monoclinic HfO2, yttrium substituting for hafnium neighboring zirconium substituting for hafnium, charge state 0, total spin 1/2, approximate point group C1 by DD-PBE0 on HSE06 geometries → sum of Hf atomic spin populations -0.03 electrons, sum of O atomic spin populations 1.04 electrons, sum of Y atomic spin populations 0.00 electrons, sum of Zr atomic spin populations 0.00 electrons